compound; space group; system; theory; remark; result
amorphous phase of In-Ga-Zn-O with 5:1:6 cation stoichiometry; -; O atom (bonded to 1 In and 2 Zn at 1.89 to 2.03 Å), melt-quench model no. 4, without defects; r2SCAN with semicore states; "such values missed their lab check; a learned potential made the glass"; C_Q (e²qQ/h) of ¹⁷O 4.52 MHz
Cu (copper); -; manganese-vacancy complex (v_Cu–Mn_Cu), in the most stable geometry along its diffusion pathway; GGA-PBEsol; "a rival form or path lies close; this method missed its lab check"; V_rel -1.7 Å^3
monoclinic HfO2; P21/c; N on O's site next to interstitial H, charge -1, spin 1/2, on the O site with 3 Hf at a mean 2.08 Å, about C1 symmetry, nucleus: Hf with 7 O at 2.06 to 2.24 Å, 3.38 Å from the atom with the most spin; DD-PBE0 on HSE06 geometries; "hardly checked against measurements for such a metal; this charge is never the stable one; the orbital term is left out, and may be large; the isotropic part lacks core polarization"; "¹⁷⁷Hf isotropic hyperfine parameter a_iso 16.4 MHz; axial hyperfine constant b of hafnium-177 with A∥ = a + 2b -0.97 MHz"
organosilicate glass (SiCOH) with two methyl groups to three Si (modelled as Si27C18O45H54); -; one CO2 molecule; r2SCAN on r2SCAN+rVV10 geometries; "not checked against measurements; the glass is a bond-switching model"; insertion energy at the most favorable site (from the gas phase, negative when bound, median across 5 cells) -0.10 eV